Simulation summary

* AlHf2Si2 (#71): r2SCAN meta-GGA shear modulus 88.0 GPa, Young's modulus 220 GPa, Poisson ratio 0.25, density 8.81 g/cm³, hydrostatic bulk modulus 147 GPa, universal anisotropy index 0.49
* Sr4Zn2Ga (R-3m): r2SCAN meta-GGA interband ε2 (3 eV) 3.7, interband ε2 (5 eV) 5.1
* Nb8SrO14 (#55): r2SCAN meta-GGA r2SCAN gap without the coupling 0.41 eV
* Pt2NiNb (#59): r2SCAN meta-GGA bulk modulus 259 GPa
* MoURbO6 (#74): HSE06 hybrid DFT theoretical least direct gap 0.43 eV
* CsAsBrF3 (P-1): r2SCAN meta-GGA electrons per atom (filled shells, Br 4p) 5.6, band centre from the valence band top (filled shells, Br 4p) -0.52 eV, electrons per atom (filled shells, F 2p) 5.6, band centre from the valence band top (filled shells, F 2p) -4.60 eV
* C26H18Cl6N2O2 (#2): r2SCAN+rVV10 hole mass (at 2° from a) 1.2 m_e, hole mass (at 11° from [01−1]) 28 m_e
* V4Cr3Rh (P4/mmm): r2SCAN meta-GGA bulk modulus 149 GPa
* Ag2GeF6 (P21/c): r2SCAN meta-GGA electrons per atom (filled shells, Ag 4d) 10, band centre from the valence band top (filled shells, Ag 4d) -0.41 eV, electrons per atom (filled shells, Ge 4s) 0.5, band centre from the valence band top (filled shells, Ge 4s) -8.61 eV, electrons per atom (filled shells, Ge 4p) 0.7, band centre from the valence band top (filled shells, Ge 4p) -5.96 eV
* Zn4Nb (#74): r2SCAN meta-GGA mean interband ε2 from 800 to 2500 nm 29
* Ga3AgPd4Ca2 (#115): r2SCAN meta-GGA interband ε2 (0.5 eV) 104, interband ε2 (0.75 eV) 50, interband ε2 (1 eV) 36, interband ε2 (1.25 eV) 32, interband ε2 (1.5 eV) 19, interband ε2 (2 eV) 13
* Y8AsTe3S3 (#166): r2SCAN+rVV10 elastic constant (C11) 132 GPa, elastic constant (C12) 38.5 GPa, elastic constant (C13) 51.2 GPa, elastic constant (C33) 113 GPa, elastic constant (C44) 54.0 GPa, elastic constant (C14) -20.4 GPa
* SnZn2Hf2 (#65): r2SCAN meta-GGA mean Bader charge (Hf) 1.13 e, mean Bader charge (Zn) -0.70 e, mean Bader charge (Sn) -0.85 e
* GaNi15Co4 (#123): r2SCAN meta-GGA formation energy 0.0 eV per atom
* V4CaO8 (#12): r2SCAN+U electron mass (along a) 2.1 m_e, electron mass (along b) 2.8 m_e
* β-SnB4O7: r2SCAN meta-GGA bulk modulus 146 GPa
* Pt6LaGe3Si (#187): r2SCAN meta-GGA electrons per atom (filled shells, La 5d) 2.3, band centre from the Fermi level (filled shells, La 5d) -3.58 eV, electrons per atom (filled shells, La 4f) 0.2, band centre from the Fermi level (filled shells, La 4f) -2.74 eV, electrons per atom (filled shells, Pt 5d) 9.0, band centre from the Fermi level (filled shells, Pt 5d) -4.18 eV
* RuCoLa6Ca2 (#225): r2SCAN meta-GGA mean Bader basin volume (Ca) 29.3 Å³, mean Bader basin volume (La) 38.8 Å³, mean Bader basin volume (Co) 27.8 Å³, mean Bader basin volume (Ru) 33.4 Å³
* NpCuRbS3 (#63): r2SCAN meta-GGA bulk modulus 36 GPa
* SnCu2I4 (#12): r2SCAN+rVV10 nearest neighbours (Cu–I) 2.53 Å, nearest neighbours (Sn–I) 3.16 Å
* TiAgCsTe3 (#11): r2SCAN+rVV10 theoretical least direct gap with spin-orbit coupling 0.14 eV
* La3Rh2PdSn3 (P-62m): r2SCAN meta-GGA states at the Fermi level per eV per atom of its element (La 5d) 0.54, states at the Fermi level per eV per atom of its element (La 4f) 0.073, states at the Fermi level per eV per atom of its element (Rh 4d) 0.43, states at the Fermi level per eV per atom of its element (Pd 4d) 0.12, states at the Fermi level per eV per atom of its element (Sn 5s) 0.019, states at the Fermi level per eV per atom of its element (Sn 5p) 0.38
* Tb2FeGa8 (P4/mmm): r2SCAN meta-GGA volume 18 Å³ per atom
* CoPt3 (C2/m): r2SCAN meta-GGA electrons per atom (filled shells, Co 3d) 7.6, band centre from the Fermi level (filled shells, Co 3d) -2.62 eV, electrons per atom (filled shells, Pt 5d) 9.0, band centre from the Fermi level (filled shells, Pt 5d) -3.58 eV